Computed values

When SrTiF6 in Fm-3m (element: K) is calculated with r²SCAN+U, the average K intercalation voltage is 2.23 V.